Compound & Symmetry & Case & Functional & Result \\
\hline
FeSr2O2F2 & I4/mmm & -2.4% uniaxial strain along [110] & TM & density of states within about 0.2 eV of the Fermi level 0.256 states/eV per atom; spin polarisation near the Fermi level -74.38 %; largest spin moment on one atom 3.101 μB \\
Lu2N & R-3m & - & mBEEF & density of states within about 0.2 eV of the Fermi level 0.585 states/eV per atom; mean Fermi velocity 3.841 10⁵ m/s \\